Computed values

rev-vdW-DF2 predicts that V2Pt3S4Se6 (space group P3m1) (-1.5% equibiaxial strain in (0001)) has a volume per atom of 20 Å³/atom.

DFT-r2SCAN gives Mg4Pt2PdIn (space group R-3m) (in the Mg4Pt2PdAg lattice) an average nearest-neighbor distance of 2.674 angstrom and a mean In-site bond distance (CN = 8) of 2.826 angstrom.

DFT-r2SCAN gives Al5P2As2Sb (space group C2) (remark: doubtful) an electron band mass of 0.32 m0.

PET-OMat-S (machine-learned potential) predicts that Au3Sn (space group Fm-3m) (remark: without LO-TO splitting) has a highest phonon wavenumber at q = 0 (without LO–TO splitting) of 96 cm-1.